DFT (LDA) run on In₂Cu (Fm3̄m), +0.8% axial strain in the [001] direction finished: density of states N(E) averaged over approximately E_F ± 0.2 eV = 0.328 states/eV per atom, mean Fermi velocity ⟨v_F⟩ = 12.95 10⁵ m/s, ΔE vs. the undeformed cell = 0.509 meV atom⁻¹, uniaxial stress σ (positive in tension) = 0.927 GPa
SCAN run on NbWSi2 (Pmmm), at 3 GPa finished: density of states N(E) averaged over approximately E_F ± 0.2 eV = 0.497 states/eV per atom, mean Fermi velocity ⟨v_F⟩ = 7.064 10⁵ m/s
optB88-vdW run on L10 NiZn (P4/mmm) finished: density of states N(E) averaged over approximately E_F ± 0.2 eV = 0.308 states/eV per atom
WC run on Li₂Ag (P6/mmm) finished: density of states N(E) averaged over approximately E_F ± 0.2 eV = 0.335 states/eV per atom, mean Fermi velocity ⟨v_F⟩ = 7.998 10⁵ m/s, free-carrier plasma energy averaged over all directions = 6.645 eV, in-plane Drude plasma frequency = 6.450 eV, intraband plasma frequency ω_p (E ∥ c) = 7.018 eV, ρ_0λ averaged over transport directions = 10.09 10⁻¹⁶ Ω m²
DFT (LDA) run on Ag₃Zn₃InSn (Pm) finished: density of states N(E) averaged over approximately E_F ± 0.2 eV = 0.336 states/eV per atom
DFT-PBE run on ReNi₂Zn (Pmmm) finished: density of states N(E) averaged over approximately E_F ± 0.2 eV = 0.809 states/eV per atom, mean Fermi velocity ⟨v_F⟩ = 2.607 10⁵ m/s, G_Hill = 75.52 GPa, Hill Young's modulus E_H = 201.0 GPa, isotropic Poisson ratio (VRH) = 0.331, speed of sound (longitudinal, polycrystalline) = 4.960 km s⁻¹
WC run on θ-TaN (P-6m2), at 6 GPa finished: density of states N(E) averaged over approximately E_F ± 0.2 eV = 0.035 states/eV per atom
DFT-r2SCAN run on Sn (Pm-3m) finished: density of states N(E) averaged over approximately E_F ± 0.2 eV = 0.546 states/eV per atom, mean Fermi velocity ⟨v_F⟩ = 13.55 10⁵ m/s